[r2SCAN] monoclinic V2Co3Ni (C2, #5) (remark: doubtful): enthalpy of formation = -0.1 eV per atom
[PBEsol] ZrMoO4 (Cmmm): enthalpy of formation = -2.6 eV per atom
[PBEsol+D3(BJ)] monoclinic ordered Al0.5Ga1.5Se3 (Cm, #8) (remark: doubtful: it includes the strain energy of another functional's geometry): enthalpy of formation = -0.5 eV per atom
[mBEEF] rhombohedral Ta5Nb2Ni6 (R-3m, #166) (remark: doubtful: it includes the strain energy of another functional's geometry): enthalpy of formation = -0.3 eV per atom